Calculated properties

crystal	symmetry	system	method	remark	result	experimental value
SrGaAl<sub>2</sub>As(11-20) surface	P3m1	8.5 Å film	SevenNet-l3i5 (machine-learned potential)	-	specific surface energy 0.50 J/m2	-
stishovite (silica)	P4<sub>2</sub>/mnm	(001) slab, 9.4 Å film	rigid-ion Morse (force field)	-	specific surface energy 2.50 J/m2	SiO2 (amorphous): mean surface energy = 0.259 J/m² (296 K, surface enthalpy, dried precipitated silica gel, heat of solution calorimetry)
GaAl(010) surface	Cm	8.9 Å film	PBEsol	-	work function 3.99 eV	-
Ti<sub>2</sub>CN	R-3m	O<sub>N</sub> center, 25% O	LDA	-	near-Fermi-level density of states (DOS, window half-width ≈ 0.4 eV) 0.346 states/eV per atom	-
HfTiGeSi<sub>3</sub>(100) surface	C2	8.6 Å film	PBE	-	work function 4.06 eV	-
NaCl-type barium oxide(001) surface	-	8.4 Å film	PBE	-	valence band maximum below the vacuum level 3.08 eV	BaO (Fm-3m): ionisation energy = 5 eV (photoemission threshold)
AuCuSn<sub>8</sub>(010) surface	C222	12.2 Å film	PBEsol	-	work function 4.00 eV	-
InYAl<sub>2</sub>N<sub>4</sub>(11-20) surface	P3m1	5.1 Å film	PBE0@PBE	-	valence band maximum below the vacuum level 5.33 eV	-
cobalt chloride (CoCl<sub>2</sub>)	-	neutral Va<sub>Cl</sub> center in a sheet, 36-atom cell, Cl-rich	PBE	-	defect formation enthalpy ΔH<sub>f</sub> 1.81 eV	-
Cs<sub>2</sub>FI	P4/mbm	-	PBEsol	-	volume per atom 39.2 Å3/atom	-
Mg<sub>6</sub>TeSeO<sub>12</sub>	R-3	-	r2SCAN+rVV10	-	calculated band gap E<sub>g</sub> 3.48 eV	-
3C-SiC	F-43m	neutral C vacancy, 54-atom cell	PBE	doubtful: the moment doesn't fit the electron count, so bands are partly filled on this k-mesh	total magnetization of the cell 0.628 Bohr magnetons; maximum site-projected spin moment 0.037 Bohr magnetons	-
niccolite (nickel arsenide)	-	neutral As<sub>Ni</sub> center, 32-atom cell	LAK	-	near-Fermi-level density of states (DOS, window half-width ≈ 0.4 eV) 0.474 states/eV per atom	-
BaHfSbBi	R3m	-	PBE	-	calculated band gap E<sub>g</sub> 0.00 eV	-
LaAl2Ge2	P-3m1	under -1.5% of biaxial strain in the (0001) plane	PBE+D3	-	near-Fermi-level density of states (DOS, window half-width ≈ 0.4 eV) 0.339 states/eV per atom	-
NiCu	Pm-3m	(110) surface, 8.0 Å film	MEAM (force field)	-	specific surface energy 0.98 J/m2	-
LaSc<sub>3</sub>N<sub>4</sub>	Cmmm	-	PBE	-	cell length a 6.734 Å; lattice parameter b 9.484 Å; c 3.337 Å	-
CuAu-ordered GaAlN<sub>2</sub>	P-4m2	Ge<sub>Ga</sub> center, 12.5% Ge	PBEsol	-	cell length a 3.143 Å; c 4.439 Å; ⟨d⟩ from the doped site to its 4 NNs 1.895 Å; atomic volume change ΔΩ/Ω<sub>0</sub> 0.377 %	-
SiSSe	P3m1	2D slab, 1 layer	r2SCAN+rVV10	-	cleavage energy 0.28 J/m2	-
Ni3Fe	I4/mmm	neutral Ni vacancy (site 1 of 2), 32-atom cell	PBE	-	near-Fermi-level density of states (DOS, window half-width ≈ 0.4 eV) 0.981 states/eV per atom; spin polarization near E<sub>F</sub> -53.21 %; total magnetization of the cell 35.86 Bohr magnetons; maximum site-projected spin moment 2.860 Bohr magnetons	-
Fe<sub>2</sub>NiSe<sub>3</sub>	P2<sub>1</sub>/m	-	rev-vdW-DF2	doubtful	near-Fermi-level density of states (DOS, window half-width ≈ 0.4 eV) 0.847 states/eV per atom; spin polarization near E<sub>F</sub> 12.17 %; maximum site-projected spin moment 0.999 Bohr magnetons	-
Bi<sub>2</sub>Sb<sub>6</sub>SeS<sub>11</sub>	Pm	-	PBEsol0	doubtful: it includes the strain energy of another functional's geometry	mixing energy relative to BiSb<sub>3</sub>Se<sub>6</sub> and BiSb<sub>3</sub>S<sub>6</sub> in the Cm structure -2.815 meV atom⁻¹	-
H<sub>2</sub>Mg<sub>2</sub>SiO<sub>5</sub>	Cm	neutral Va<sub>H</sub> center (site 1 of 2), 40-atom cell	PBEsol	doubtful: a label or description may not fit the structure that was computed	maximum site-projected spin moment 0.573 Bohr magnetons	-
Au<sub>2</sub>Al	-	thin film exposing the (001) face, about 9 Å thick, with Ga for the outermost Au	PBEsol	-	⟨d<sub>NN</sub>⟩ 2.736 Å; vertical height h between the lowest and highest atoms 7.690 Å; minimum distance d<sub>min</sub> from a substitution site to any atom in the rest of the slab 2.925 Å	-